CdSnS [P3m1] / HSE12s / theoretical energy band gap: 0.00 eV
SiN2 [Pa-3], +1.2% biaxial strain in the (001) plane / HSE (remark: doubtful) / hole conductivity effective mass (directional harmonic mean): 0.663 m₀
TiMoS2Se2 [P3m1], -1.5% uniaxial strain along [11-20] / DFT-LDA / D(E) averaged from about 0.2 eV below to about 0.2 eV above E<sub>F</sub>: 0.271 states/eV per atom / strain energy: 2.075 meV atom⁻¹ / uniaxial stress (tension positive): -2.394 GPa
LaMo<sub>2</sub>Si<sub>2</sub>C [P4/mmm, tetragonal] / MACE-MPA-0 (machine-learned potential) / Hill-averaged shear modulus G<sub>H</sub>: 86.98 GPa / VRH-averaged elastic modulus E: 224.0 GPa / second-order elastic constant C<sub>11</sub>: 340.9 GPa / second-order elastic constant C<sub>12</sub>: 151.2 GPa / second-order elastic constant C<sub>13</sub>: 99.93 GPa / second-order elastic constant C<sub>33</sub>: 238.5 GPa
MnAl<sub>2</sub> [P4/mmm, tetragonal], on the lattice of MnGa2 / optPBE-vdW / incompressibility: 96 GPa
HfTaO<sub>4</sub> [P4/nmm, tetragonal] / GGA-PBEsol / formation energy: -3.01 eV/atom
Ti<sub>2</sub>VMo<sub>2</sub> [R-3m, rhombohedral], at 2 GPa / r²SCAN / D(E) averaged from about 0.2 eV below to about 0.2 eV above E<sub>F</sub>: 1.223 states/eV per atom
MgZn<sub>3</sub>SSe<sub>3</sub> [P3m1, trigonal] / M06-SX / theoretical energy band gap: 2.91 eV
Ba<sub>2</sub>SrI<sub>6</sub> [P-62m, hexagonal] / HSE / V/N: 40.8 Å^3/atom
BeHg<sub>3</sub>S<sub>4</sub> [P-43m, cubic] / GGA-PBEsol / lowest optical phonon frequency at Γ (imaginary shown as negative): 26.10 cm^-1 / n<sub>e</sub> − n<sub>o</sub>: 0.000
Mg<sub>2</sub>SiTe<sub>4</sub> [I-42m, tetragonal] / WC (remark: doubtful) / hole conductivity effective mass (directional harmonic mean): 0.776 m₀
EuPtAl<sub>2</sub> [R-3m, rhombohedral] / GGA-PBEsol / lowest optical phonon frequency at Γ (imaginary shown as negative): 73.88 cm^-1
La<sub>2</sub>ZrN<sub>2</sub>Se<sub>2</sub> [I4/mmm, tetragonal] / r²SCAN / theoretical energy band gap: 0.99 eV
argyrodite Li<sub>6</sub>PO<sub>5</sub>Br / DFT-LDA / V/N: 10.3 Å^3/atom
SnGe3Se4 [Pmmm] / rSCAN / V/N: 23.5 Å^3/atom
BaHfAs<sub>2</sub>O<sub>8</sub> [P-3m1, trigonal] / DD-RSH-CAM / theoretical energy band gap: 7.88 eV
C<sub>22</sub>H<sub>12</sub>S<sub>2</sub> [P2<sub>1</sub>, monoclinic], +3% shear strain between [010] and [100] / B3PW91 (remark: doubtful: the cells may differ in a second way, such as a distortion that only some of them made, so their differences needn't come from the stated change) / theoretical energy band gap: 2.43 eV
MnRu2PtNi4 [P4/mmm], on the lattice of MnCo2PtNi4 / r²SCAN (remark: doubtful) / theoretical energy band gap: 0.00 eV
ScInS<sub>3</sub> [Cmc2<sub>1</sub>, orthorhombic] / rev-vdW-DF2 / strong-absorption onset (α = 10 μm⁻¹): 2.371 eV / reflectance (589 nm): 30.71 % / refractive index at 589 nm: 3.479 / imaginary refractive index (589 nm): 0.148 / refractive index at 193 nm: 1.932 / imaginary refractive index (193 nm): 1.807
Nb<sub>4</sub>MoGa [P4/mcc, tetragonal] / r2SCAN+rVV10 (remark: doubtful: it includes the strain energy of another functional's geometry) / formation energy: 0.07 eV/atom
BiMnF<sub>6</sub> [R-3, rhombohedral] / r²SCAN / formation energy: -2.65 eV/atom
La<sub>3</sub>Rh<sub>2</sub>InGa<sub>2</sub> [Amm2, orthorhombic] / BEEF-vdW / D(E) averaged from about 0.2 eV below to about 0.2 eV above E<sub>F</sub>: 0.826 states/eV per atom
InAlAsSb [P4/mmm] / optB88-vdW / D(E) averaged from about 0.2 eV below to about 0.2 eV above E<sub>F</sub>: 0.588 states/eV per atom / mean Fermi speed: 6.919 10⁵ m/s
BaSrZrTaO<sub>6</sub> [P4/nmm, tetragonal] / SevenNet-0 (machine-learned potential) / V/N: 14.4 Å^3/atom